Computed values

| Compound | Space group | System | Functional | Remark | Result |
|---|---|---|---|---|---|
| FeCu3 | I4/mmm | with the lattice vectors of FeIr3 | r2SCAN | - | density of states within about 0.2 eV of the Fermi level 0.488 states/eV per atom; mean Fermi velocity 5.330 10⁵ m/s; spin polarisation near the Fermi level -39.77 %; shear modulus (Hill average) 28.80 GPa; Young's modulus (Hill average) 75.07 GPa; elastic constant C11 93.47 GPa |
| Cr2Cu3Ge | P63/mmc | - | WC | not the ground state | density of states within about 0.4 eV of the Fermi level 0.771 states/eV per atom; spin polarisation near the Fermi level 29.15 %; largest spin moment on one atom 3.081 μB |
| MgNbFe2 | Fm-3m | - | HISS | - | calculated band gap 0.00 eV |
| PbZnSe2 | I-42d | - | LDA | - | calculated smallest direct gap 1.028 eV |
| BaPbSn2O6 | Amm2 | - | HSE06@PBE | - | calculated band gap 2.37 eV |
| Y4Sb3Bi | P2/c | - | PBEsol | - | density of states within about 0.4 eV of the Fermi level 0.155 states/eV per atom; energy relative to the I4/mmm order -1.218 meV/atom |
| HgAl4As4Se | R3m | - | BLYP | doubtful: it includes the strain energy of another functional's geometry | formation energy -0.68 eV per atom |
| NbRuCoAl9 | R3 | - | PET-OMat-S (machine-learned potential) | without LO-TO splitting | highest zone-center phonon 400 cm⁻¹ |
| Au2Ag6Bi | Immm | at 6 gigapascals | HSE06 | doubtful: the k-mesh, or the interpolation on it, may be too coarse | density of states within about 0.2 eV of the Fermi level 0.201 states/eV per atom |
| CrMg6 | Fm-3m | - | r2SCAN+SOC | not the ground state | density of states within about 0.2 eV of the Fermi level 0.377 states/eV per atom; largest spin moment on one atom 3.920 μB; largest orbital moment on one atom, in size 0.012 μB |
| MgAg2MnO4 | P2/m | -1.5% biaxial strain in the (001) plane | PBEsol | - | magnetic moment 0.38 μB per atom |
| yttrium triiodide | - | ultrathin sheet | HSE06 | - | electron affinity 3.50 eV |
| In4Ga2Se5S | P3m1 | at 2 gigapascals | PET-OMat-S+D3(BJ) (machine-learned potential) | - | volume 25.6 Å³ per atom |
| Pt2Ge3 | P-3m1 | - | PBEsol | - | density 11.49 g/cm³; mean distance to the nearest neighbour 2.560 Å; lattice constant a 4.123 Å; lattice constant c 5.968 Å; mean distance from the Ge site to its first shell of neighbours 2.860 Å |
| dilithium disulfide | P6_3/mmc | under biaxial strain of +4.5% in the (0001) plane, other dimensions fixed | vdW-DF3-opt1 | - | hole mass (harmonic mean over directions) 0.896 m_e |
| MnCr3Pt12 | Im-3m | - | MACE-MPA-0 (machine-learned potential) | - | longitudinal speed of sound in a polycrystal 4.641 km/s; transverse speed of sound in a polycrystal 2.373 km/s; elastic Debye temperature 320.2 K |
| Mg4PbP2As2 | P4/mmm | - | rSCAN | doubtful: the average over energy may be far from the value at the Fermi level itself, and can even change the other way | density of states within about 0.2 eV of the Fermi level 0.603 states/eV per atom |
| Sr2RhPtSi2 | P-4m2 | - | AM05 | - | calculated band gap 0.00 eV |
| PtTa2S4Se2 | C2/m | - | rev-vdW-DF2 | - | density of states within about 0.2 eV of the Fermi level 0.154 states/eV per atom |
| PbZnTe2 | R3m | +2% isotropic strain within the (0001) plane | PET-OMat-S+D3(BJ) (machine-learned potential) | - | lowest optical phonon at the zone centre (negative if imaginary) 22.65 cm⁻¹ |
| SnGeSi2N4 | I-4 | - | r2SCAN | - | density 4.969 g/cm³; mean distance to the nearest neighbour 1.924 Å; lattice constant a 5.135 Å; lattice constant c 7.693 Å; mean distance from the Sn site to its 4 nearest neighbours 2.507 Å |
| Al2B2P3N | P3m1 | - | LDA | - | formation energy -0.55 eV per atom |
| Sr2ZrNbO6 | Fm-3m | - | PBEsol | - | formation energy -3.11 eV per atom |
| In3GaTa4O16 | C2 | - | MS2 | doubtful: it includes the strain energy of another functional's geometry | formation energy -2.50 eV per atom |
| InAl2Ga2N3As2 | Cm | - | OFR2 | - | calculated band gap 0.00 eV |
| Ta4VW5 | P4/mmm | - | PET-OMat-S (machine-learned potential) | - | elastic constant C44 53.98 GPa; Poisson's ratio (Hill average) 0.378; longitudinal speed of sound in a polycrystal 4.359 km/s; transverse speed of sound in a polycrystal 1.929 km/s; elastic Debye temperature 254.0 K |
| Ca2Ti2O5 | P4/mmm | - | vdW-DF3-opt2 | without LO-TO splitting | highest zone-center phonon 625 cm⁻¹ |
| CaCu2Se2 | P-3m1 | - | r2SCAN | - | density 5.516 g/cm³; mean distance to the nearest neighbour 2.575 Å; lattice constant a 4.080 Å; lattice constant c 6.787 Å; mean distance from the Cu site to its 7 nearest neighbours 2.662 Å |
| Sn4GeSi3 | P3m1 | - | MACE-MPA-0 (machine-learned potential) | without LO-TO splitting | highest zone-center phonon 361 cm⁻¹ |
| GeZnO2 | P4mm | - | r2SCAN+rVV10 | - | density of states within about 0.4 eV of the Fermi level 0.128 states/eV per atom |
| Ti7Pb | I4/mmm | - | PBEsol | - | volume 17.4 Å³ per atom |
| Sc3Ru2Ga | P4/mmm | - | r2SCAN | - | volume 17.1 Å³ per atom |